1. VCrGeC (P-3m1), face: (0 0 1), rich: Ge: DFT-r2SCAN surface energy of the most stable (001) termination in the Ge-rich limit 1.58 J/m2, work function of the most stable (001) termination in the Ge-rich limit 5.36 eV
2. tetragonal ScNi$_2$Ge$_3$ (I4/mmm), face: (0 0 1), rich: Ge: DFT-r2SCAN surface energy of the most stable (001) termination in the Ge-rich limit 1.01 J/m2, work function of the most stable (001) termination in the Ge-rich limit 4.84 eV